[r2SCAN meta-GGA] interstitial H in amorphous In-Sn-Zn-O with an In:Sn:Zn atomic ratio of 4:1:1, charge state q = -1, hydroxyl with r(O–Zn) = 2.11 Å, r(O–In) = 2.18, 2.43 Å and r(H···O) = 2.13 Å to the next O (remark: a learned potential made the glass; this method's wavenumbers just missed their lab check): harmonic O-H stretching frequency = 3623 cm⁻¹, O–H bond length = 0.970 angstrom, Bader charge on H = 0.53 e
[r2SCAN meta-GGA] interstitial H in amorphous Ga-Sn-Zn oxide (Ga:Sn:Zn = 1:2:4), charge +1, as a hydroxyl whose O is bonded to Zn at 2.11 Å, Sn at 2.12 Å, Sn at 2.27 Å, with the next O 1.87 Å from H (remark: a learned potential made the glass; this method's wavenumbers just missed their lab check): harmonic O-H stretching frequency = 3332 cm⁻¹, O–H bond length = 0.987 angstrom, Bader charge on H = 0.62 e
[r2SCAN meta-GGA] hydrogen interstitial defect in a-In-Y-O, In/Y = 5/1, charge +1, hydroxyl O bonded to In at 2.18, 2.28 and 2.34 Å, next O at 1.47 Å from H (remark: a learned potential made the glass; this method's wavenumbers just missed their lab check): harmonic O-H stretching frequency = 2399 cm⁻¹, O–H bond length = 1.031 angstrom, Bader charge on H = 0.62 e